formula & symmetry & case & method & minimum O-Ta distance [angstrom] & minimum O-N distance [angstrom] & off-centre distance of oxygen from the closest ideal tantalum site (vacated) [angstrom] \\
\hline
TaN & P-6m2 & O trapped at a vacancy of Ta, O next to 2 Ta and 4 N & r2SCAN meta-GGA & 1.87 & 2.34 & 1.37 \\